First-principles data

According to SevenNet-l3i5 (machine-learned potential), P substituting for N in Zr2N2S in P-3m1 (1 in 12) has a substitution energy E_sub of 3.50 eV.